We ran DFT-r2SCAN on an O atom (bonded to 3 Ga; 3.63 Å from the defect) at interstitial H (charge +1; as a hydroxyl; nearest metals Ga at 2.3 Å, Ga at 2.4 Å, Ga at 2.7 Å, Ga at 2.9 Å and Ga at 3.1 Å) in amorphous ternary oxide containing gallium and zinc in a mole ratio of 5 to 1 (remark: such values missed their lab check; a learned potential made the glass) and found that its quadrupole coupling C_Q of ¹⁷O is 4.67 MHz and its field-gradient asymmetry η is 0.70. When randomly placed Cu atoms on Ni sites in NiAl (Pm-3m) (6.1 per 100 lattice sites, or 12% of the Ni sites) is calculated with LDA on PBEsol geometries, the density of states at the Fermi level is 0.36 states/(eV atom). When the germanium-sodium pair (Ge_{Si}–Na_{i}) in alpha-quartz SiO2 (charge 0, spin 1/2, about C1 symmetry, nucleus: O with 1 Si at 1.60 Å, 1 Ge at 1.84 Å and 1 Na at 2.34 Å, 1.84 Å from the atom with the most spin) is calculated with PBEsol on HSE06 geometries (remark: this charge is never the stable one), the isotropic ¹⁷O hyperfine coupling a is -24.9 MHz, the axial ¹⁷O hyperfine coupling b (A∥ = a + 2b) is -4.65 MHz, the quadrupole coupling eQVzz/h of ¹⁷O is -5.37 MHz and the net spin on the atom (in its Voronoi cell) is 0.030 electrons. When the wet-etch step in which water, helped by H3PO4, breaks the Si-Si bond of Si(OH)2-Si on an edge of a ten-atom silicon cluster terminated by H (cluster model of the (100) Si face) (3 extra explicit H2O, [etchant] = 1 M, associative alternative to the lowest pathway found) is calculated with ωB97M-V/C-PCM//B3LYP-D4 (remark: this method missed its lab check), the Gibbs energy barrier at 25 °C (largest rise from the reactants or any minimum reached first) is 116.7 kJ/mol. We ran DFT-PBEsol on polar orthorhombic (Pca21) HfO2 with In on 6.25% of the cation sites and compensating vacancies on 1.56% of the O sites ((001) film at +2% biaxial strain, one quasi-random Hf30In2O63 cell, uniform polarization reversal with the polar and spacer layers swapping roles) (remark: not checked against measurements) and found that its switching barrier is 21.2 meV per formula unit, its energy of the reversed state relative to the start, with the dopants left in place is 3.6 meV per formula unit and its spontaneous polarization (half the charge switched along c) is 44.3 μC/cm². When a Zn atom (bonded to 4 O at 1.95 to 2.04 Å) in amorphous ternary oxide containing gallium and zinc in a mole ratio of 1 to 2 (non-defective cell, melt-quench realization 4) is calculated with DFT-r2SCAN (remark: such values missed their lab check; a learned potential made the glass), the quadrupole coupling C_Q of ⁶⁷Zn is -16.0 MHz and the field-gradient asymmetry η is 0.65. We ran DFT-r2SCAN on interstitial K in amorphous Ni55W45 (atom relaxed after insertion at the largest voids, unweighted mean over sites) (remark: not checked against measurements; a learned potential made the glass; other atoms move most in some hops) and found that its solution energy at the easiest hop's saddle (against bulk K) is 7.56 eV. We ran ωB97X-D3(BJ) on the vapor-phase oxidative addition (OA) step RuCl2(CO)2 + N2H4 → Ru(NH2)2Cl2(CO)2 and found that its N-N distance (broken bond, in the product) is 3.07 Å, its N-N Mayer bond order (broken bond, in the product) is 0.17, its Ru-N distance (shorter new bond in the product) is 1.85 Å, its Ru-N Mayer bond order (shorter new bond in the product) is 1.23, its Ru-N distance (longer new bond in the product) is 1.87 Å and its Ru-N Mayer bond order (longer new bond in the product) is 1.18. When the aluminum-yttrium pair (AlGe–YGe) in hexagonal GeO2 (charge -1, spin 1/2, about C1 symmetry, nucleus: O with 1 Ge at 1.71 Å and 1 Al at 1.72 Å, 2.62 Å from the atom with the most spin) is calculated with DD-PBE0 on HSE06 geometries, the isotropic ¹⁷O hyperfine coupling a is -9.71 MHz, the axial ¹⁷O hyperfine coupling b (A∥ = a + 2b) is -8.37 MHz, the quadrupole coupling eQVzz/h of ¹⁷O is -5.72 MHz and the net spin on the atom (in its Voronoi cell) is 0.044 electrons. When the gas-phase dissociation Zr(GeH3)Cl3 → ZrCl3 + GeH3 is calculated with CCSD(T)//ωB97X-D3(BJ) (remark: not checked against measurements), the bond dissociation energy at 0 K is 2.37 eV. When gaseous Nb(CH2)(CH3)2Cl2 is calculated with ωB97X-D3(BJ) (remark: a species has a lower, rearranged form), the dipole moment is 0.62 D. We ran DFT-HSE06 on interstitial O near the interface of amorphous HfO2 on amorphous SiO2 (6.0 Å into the amorphous HfO2 from interface 1, bonded to 2 O at charge +2, bonded to 3 Hf at charge -2) (remark: one site in one model; this method missed its lab check) and found that its transition level above valence band of amorphous HfO2 (+2/+1) is 1.35 eV, its transition level below conduction band of amorphous HfO2 (+2/+1) is 4.20 eV, its transition level above valence band of amorphous SiO2 (+2/+1) is 2.08 eV, its transition level below conduction band of amorphous SiO2 (+2/+1) is 5.39 eV, its transition level above valence band of amorphous HfO2 (+1/0) is 1.42 eV and its transition level below conduction band of amorphous HfO2 (+1/0) is 4.14 eV. When Be-doped 3C-SiC (F-43m) with 3.12% of the C sites substituted (1.5×10²¹ cm⁻³) (non-SOC calculation, ordered array of charge-neutral dopants, undoped r2SCAN cell parameters, dopant point group -42m) is calculated with TASK on r²SCAN geometries (remark: not checked against measurements), the theoretical band gap of the undoped host is 1.990 eV. When one impact of a neutral 5 eV H atom on Si0.5Ge0.5(100)-2×1 passivated with one chlorine atom per dimer atom (θi = 0°, b = 0.53 Å from Cl at +2.0 Å and 1.22 Å from Ge at 0 Å relative to the top, T_slab = 0 K, depth positive below the host's top atom and negative above) is calculated with r²SCAN molecular dynamics (remark: one trajectory, not a mean), the distance from the projectile to its nearest atom (at 0.3 fs) is 2.96 Å, the distance from the projectile to its nearest atom (at 2.3 fs) is 2.34 Å, the distance from the projectile to its nearest atom (at 4.4 fs) is 1.73 Å, the distance from the projectile to its nearest atom (at 6.4 fs) is 1.15 Å, the distance from the projectile to its nearest atom (at 7.5 fs) is 0.98 Å and the distance from the projectile to its nearest atom (at 9.3 fs) is 1.26 Å. We ran RPBE ΔSCF on r²SCAN+rVV10 geometries on a surface N atom (bonded to 5 Ti, and to Si of the adsorbate; 0.2 Å above the adsorbate-free surface's top heavy atom) beside the adsorbed product of the step SiH2(NEt2)2 → SiH2(NEt2)* + NEt2* on bare (100) face of TiN (θ = 0.86 nm⁻²) (remark: its lab check passed, but had no case like this; the program warned about the relaxation's electronic state; the product may have lower forms) and found that its core-level N 1s binding energy (from the Fermi level, calibrated to one measured line) is 397.79 eV and its core-level N 1s binding-energy shift (relative to the substrate's own line) is 0.57 eV. When the breaking of the Al-O bond in a cluster model of Al2O3, AlF2(H2O)-OAl(OH)2(H2O), on reaction with OH⁻ in the aqueous phase (3 additional explicit water molecules, 1 M etchant, hydrolysis) is calculated with PBE0-D3(BJ)/SMD//B3LYP-D4 (remark: this method missed its lab check; the metal has fewer neighbors than in many solids, so may react far more easily than its film; the metal may hold too few waters; ωB97M-V's barriers on metals are below measured ones; forms with a further bridge, which can be much lower, were left out), the Gibbs energy barrier at 25 °C (largest rise from the reactants or any minimum reached first) is 10.5 kJ/mol and the log10 of the Eyring rate per bond in s⁻¹ (25 °C, 1 mol/L of etchant) is 11.0. We ran LAK on r²SCAN geometries on a Ga atom (neighbours O at 1.85, 1.86 and 1.87 Å; H at 1.55 Å; nearest metal Ga at 3.04 Å; 1.55 Å from the defect) at an O vacancy holding one H (charge +1; as H on metal; the missing O was bonded to 3 Ga; nearest metals Ga at 1.9 Å, Ga at 2.1 Å, Ga at 2.4 Å, Ga at 3.4 Å and Ga at 3.6 Å) in amorphous In-Ga oxide (In:Ga = 1:5) (remark: such values missed their lab check; a learned potential made the glass; includes a lasting rearrangement of the glass) and found that its quadrupole coupling C_Q of ⁷¹Ga is -24.5 MHz and its field-gradient asymmetry η is 0.77. We ran r²SCAN+rVV10//rev-vdW-DF2 on C(ads) on WSi2(112) (tetragonal, Si termination, Si precoverage 14.5 nm⁻²) (1.24 nm² surface supercell) (remark: the same calculation in rev-vdW-DF2 missed its lab check on clean surfaces; the search may have missed a lower arrangement of the layer) and found that its formation energy (against CH4(g) and H2(g)) is 0.86 eV. We ran DD-PBE0 on HSE06 geometries on ruthenium at the aluminum position (RuAl) in wurtzite AlN (P63mc) (charge +2, spin 1/2, about Cs symmetry, nucleus: N with 1 Ru at 1.86 Å and 3 Al at 1.96 to 2.01 Å, 1.86 Å from the atom with the most spin) and found that its isotropic ¹⁴N hyperfine coupling a is 0.57 MHz, its axial ¹⁴N hyperfine coupling b (A∥ = a + 2b) is 5.76 MHz, its quadrupole coupling eQVzz/h of ¹⁴N is 1.92 MHz and its net spin on the atom (in its Voronoi cell) is 0.090 electrons. When antipolar orthorhombic (Pbca) HfO2 with Sc on 9.38% of the cation sites and P on 9.38% of the cation sites (stress-free, one quasi-random Hf26Sc3P3O64 cell) is calculated with r²SCAN+rVV10 (remark: not checked against measurements), the energy relative to the polar Pca21 phase is 12.4 meV per formula unit. We ran PBEsol on HSE06 geometries on S on Si's site next to Se on Si's site in diamond cubic Si (Fd-3m) (charge +1, spin 1/2, about C3v symmetry, nucleus: Si with 1 S at 2.29 Å and 3 Si at 2.33 to 2.36 Å, with the most spin, mean of 3 alike) (remark: probably depends on the cell's size; sensitive to the k-mesh) and found that its net spin on the atom (in its Voronoi cell) is 0.048 electrons. We ran DFT-PBEsol on V substituting for Zr at an ⟨a⟩-type edge dislocation on the prismatic plane in Zr (P63/mmc) (Burgers vector b = 1/3⟨11-20⟩, dislocation line ∥ [0001], glide plane (1-100), defect spacing along the line 10.2 Å) and found that its distance from V to its nearest atom (in the bulk) is 3.07 Å, its Löwdin charge of V (in the bulk) is 0.42 e and its Hirshfeld moment of V (in the bulk) is 1.21 μB. We ran PBEsol on HSE06 geometries on Al on Hf's site next to N on O's site in HfZrO4 (Pc) (polar orthorhombic phase, Hf and Zr in alternate (001) planes, charge -1, spin 1/2, on the O site with 2 Hf and 1 Zr at a mean 2.11 Å, about C1 symmetry, nucleus: Zr with 6 O at 2.01 to 2.34 Å and 1 N at 2.25 Å, 2.25 Å from the atom with the most spin) (remark: this charge is never the stable one; the isotropic part lacks core polarization) and found that its axial ⁹¹Zr hyperfine coupling b (A∥ = a + 2b) is -1.08 MHz. We ran r²SCAN on r²SCAN+rVV10 geometries on one Ne atom in amorphous Ta2O5 network (at one cell's bottleneck, in a ring of 5 Ta and 5 O atoms, centred 1.79 Å from the nearest atom of the undisturbed glass, closest contact Ne to O 2.19 Å) (remark: not checked against measurements; a learned potential made the glass) and found that its barrier to permeation (highest point of the easiest path through the glass, relative to the free gas) is 2.11 eV and its barrier to diffusion (highest point of the easiest path through the glass, relative to the lowest site) is 1.95 eV.